Simulation summary

TaN(111)/Rh(111) contact (N-terminated rock-salt TaN, fcc Rh), from bottom to top, interface supercell of 3:4 surface cells, strain no more than 0.1%, close-packed rows 30° off those of the crystal before
functional: DFT-r2SCAN
remark: this method missed its lab check; an idealized interface; a layer is distorted or partly rebuilt; counted to the lower form of the bare face; it has moments that may be an artifact
work of adhesion per unit area for rhodium atop TaN: 2.90 J m-2